Computed values

| formula | case | theory | remark | N_broken (back bonds, per cell) |
|---|---|---|---|---|
| C54-TiSi₂(001), restructured from the clean surface, after adsorbing 11.5 S per nm² | 1.57 nm^2 surface supercell | r2SCAN+rVV10 | a rebuilt layer, which a real surface needn't reach | 38 |
| tetragonal SrTiO₃(001) (TiO₂ termination), clean at the outset, carrying 5.0 adsorbed HF per nm² | 1.21 nm^2 surface supercell | r2SCAN+rVV10 | a rebuilt layer, which a real surface needn't reach | 12 |